First-principles data

* Ba3Ti2SnO9 (Cmmm), +1.2% uniaxial strain along [100]: SevenNet-0 (machine-learned potential) strain-induced change in total energy 1.461 meV atom⁻¹, uniaxial normal stress (compression negative) 2.842 GPa
* NaLiPd6 (C2/m): GGA-PBEsol formation energy -0.06 eV/atom